DFT results

Be18Al3CrO24 [P-31m] | r²SCAN+U | average volume per atom: 7.4 Å³ per atom
lithium nickel phosphate [Imma] | r²SCAN+U | shear modulus μ: 89 GPa | Young's modulus of elasticity: 226 GPa